DFT results

Si2CGe in P-4m2, Al substituting for Si (next to 4 C), 12.5% Al / TPSS / density of electronic states g(E) within roughly 0.4 eV on either side of the Fermi level 0.138 states/eV per atom